Simulation summary

Au₃Mg₄ (No. 71), fixed Au₃Ag₄ cell
functional: r2SCAN meta-GGA
average nearest-neighbor distance ⟨d_NN⟩: 2.829 angstrom
⟨d_NN⟩ (Mg site, 12-fold coordination): 2.908 angstrom

BaSr₃Au₄Pb₄ (No. 12), fixed BaSr₃Au₄Sn₄ cell
functional: r2SCAN meta-GGA
average nearest-neighbor distance ⟨d_NN⟩: 2.969 angstrom
⟨d_NN⟩ (Pb site, 3-fold coordination): 2.795 angstrom

ScZnBi (No. 139), fixed TiZnBi cell
functional: r2SCAN meta-GGA
average nearest-neighbor distance ⟨d_NN⟩: 2.808 angstrom
⟨d_NN⟩ (Sc site, 12-fold coordination): 2.960 angstrom

Sc₆TaO₁₂ (No. 148), fixed Gd₆TaO₁₂ cell
functional: DFT (PBEsol)
average nearest-neighbor distance ⟨d_NN⟩: 2.117 angstrom
⟨d_NN⟩ (Sc site, 7-fold coordination): 2.373 angstrom

Nb₃Ga₂ (No. 127), fixed Nb₃Sn₂ cell
functional: r2SCAN meta-GGA
average nearest-neighbor distance ⟨d_NN⟩: 2.727 angstrom
⟨d_NN⟩ (Ga site, 9-fold coordination): 2.837 angstrom

Fe₅PtPdNi (No. 38), +1% equibiaxial strain in (001), other strain components zero
functional: DFT (PBEsol)
average nearest-neighbor distance ⟨d_NN⟩: 2.573 angstrom
minimum first-shell distance around Pt: 2.567 angstrom
maximum first-shell bond length around platinum: 2.629 angstrom

HgCd3Zn4Te8 (R3m), +3.6% shear strain between [0001] and [1-100]
functional: HSE06 hybrid DFT
average nearest-neighbor distance ⟨d_NN⟩: 2.703 angstrom
minimum first-shell distance around Zn: 2.657 angstrom
maximum first-shell bond length around zinc: 2.723 angstrom

Y₃Rh₂ZnAu₂ (No. 40), under +1.5% shear between [100] and [001]
functional: r2SCAN meta-GGA
average nearest-neighbor distance ⟨d_NN⟩: 2.731 angstrom
minimum first-shell distance around Au: 2.749 angstrom
maximum first-shell bond length around gold: 3.217 angstrom

Ba₆MgPbO₂ (No. 225), +2% equibiaxial strain in (001), other strain components zero
functional: r2SCAN meta-GGA
average nearest-neighbor distance ⟨d_NN⟩: 3.027 angstrom
minimum first-shell distance around Ba: 2.768 angstrom
maximum first-shell bond length around barium: 2.823 angstrom

WPd₃ (No. 223), fixed WNi₃ cell
functional: r2SCAN meta-GGA
average nearest-neighbor distance ⟨d_NN⟩: 2.342 angstrom
⟨d_NN⟩ (Pd site, 14-fold coordination): 2.644 angstrom

Hf₃S₅Te (No. 156), under +3% shear between [112̄0] and [0001]
functional: r2SCAN+D3(BJ)
average nearest-neighbor distance ⟨d_NN⟩: 2.570 angstrom
minimum first-shell distance around Hf: 2.504 angstrom
maximum first-shell bond length around hafnium: 2.550 angstrom

In₆WO₁₂ (No. 148), +1.5% equibiaxial strain in (112̄0), other strain components zero
functional: HSE06 hybrid DFT
average nearest-neighbor distance ⟨d_NN⟩: 2.030 angstrom
minimum first-shell distance around In: 2.079 angstrom
maximum first-shell bond length around indium: 2.326 angstrom

NbAg₂ (No. 191), under +3.38% shear between [0001] and [11̄00]
functional: r2SCAN meta-GGA
average nearest-neighbor distance ⟨d_NN⟩: 2.700 angstrom
minimum first-shell distance around Ag: 2.700 angstrom
maximum first-shell bond length around silver: 3.066 angstrom

LiAgCu₄Ga₂S₈ (No. 38), +2% equibiaxial strain in (010), other strain components zero
functional: r2SCAN meta-GGA
average nearest-neighbor distance ⟨d_NN⟩: 2.308 angstrom
minimum first-shell distance around Ga: 2.282 angstrom
maximum first-shell bond length around gallium: 2.329 angstrom

TiAlO₃ (No. 62), [010] axis strained by +3%, remaining dimensions unchanged
functional: r2SCAN meta-GGA
average nearest-neighbor distance ⟨d_NN⟩: 1.927 angstrom
minimum first-shell distance around Ti: 2.046 angstrom
maximum first-shell bond length around titanium: 2.263 angstrom

Fe₅Ge (No. 164), +1% equibiaxial strain in (112̄0), other strain components zero
functional: DFT (PBEsol)
average nearest-neighbor distance ⟨d_NN⟩: 2.430 angstrom
minimum first-shell distance around Fe: 2.419 angstrom
maximum first-shell bond length around iron: 2.895 angstrom

Ti₆AlGa₂N₃ (No. 12), fixed Zr₆AlGa₂N₃ cell
functional: r2SCAN meta-GGA
average nearest-neighbor distance ⟨d_NN⟩: 2.390 angstrom
⟨d_NN⟩ (Ti site, 3-fold coordination): 2.157 angstrom

InSiGe₂C₃N (No. 6), fixed GaSiGe₂C₃N cell
functional: HSE06 hybrid DFT
average nearest-neighbor distance ⟨d_NN⟩: 1.883 angstrom
⟨d_NN⟩ (In site, 4-fold coordination): 2.095 angstrom

Zr₂TaS₅Te (No. 8), +1% equibiaxial strain in (001), other strain components zero
functional: r2SCAN+D3(BJ)
average nearest-neighbor distance ⟨d_NN⟩: 2.546 angstrom
minimum first-shell distance around Te: 2.888 angstrom
maximum first-shell bond length around tellurium: 2.907 angstrom

C₅H₁₀N₂Se₂ (No. 15), fixed C₅H₁₀N₂S₂ cell
functional: HSE06+D3
average nearest-neighbor distance ⟨d_NN⟩: 1.219 angstrom
⟨d_NN⟩ (Se site, 2-fold coordination): 1.996 angstrom

NaInSe2 (R-3m), on the lattice of NaInS2
functional: DFT (PBEsol)
average nearest-neighbor distance ⟨d_NN⟩: 2.719 angstrom
⟨d_NN⟩ (Se site, 6-fold coordination): 2.752 angstrom

Ga₄Al₃As₃Sb₄ (No. 160), fixed Ga₄Al₃P₃Sb₄ cell
functional: r2SCAN meta-GGA
average nearest-neighbor distance ⟨d_NN⟩: 2.498 angstrom
⟨d_NN⟩ (As site, 4-fold coordination): 2.484 angstrom

Au₂AgSb (No. 123), fixed Pd₂AgSb cell
functional: r2SCAN meta-GGA
average nearest-neighbor distance ⟨d_NN⟩: 2.820 angstrom
⟨d_NN⟩ (Au site, 8-fold coordination): 2.820 angstrom

BaAuGa₂ (No. 63), fixed BaCuGa₂ cell
functional: r2SCAN meta-GGA
average nearest-neighbor distance ⟨d_NN⟩: 2.777 angstrom
⟨d_NN⟩ (Au site, 6-fold coordination): 2.587 angstrom